{"compound": "tetragonal PdFe₂Pt", "space_group": "P4/mmm, #123", "method": "TPSS", "remark": "doubtful: it includes the strain energy of another functional's geometry", "alloy formation enthalpy from the Pm3̄m parent compounds PtPd₃ and PtFe₃ [meV per atom]": -102.7}
{"compound": "tetragonal Pd₅FePt₂", "space_group": "I4/mmm, #139", "method": "TPSS", "remark": "doubtful: it includes the strain energy of another functional's geometry", "alloy formation enthalpy from the Pm3̄m parent compounds PtPd₃ and PtFe₃ [meV per atom]": -46.04}
{"compound": "tetragonal PdFe₅Pt₂", "space_group": "I4/mmm, #139", "method": "PBEsol", "alloy formation enthalpy from the Pm3̄m parent compounds PtPd₃ and PtFe₃ [meV per atom]": -31.79, "polycrystalline Poisson's ratio ν (Hill average)": 0.319, "longitudinal acoustic velocity (polycrystalline average) [km/s]": 4.935, "polycrystalline shear wave velocity [km/s]": 2.543, "θ_D^el [K]": 361.5}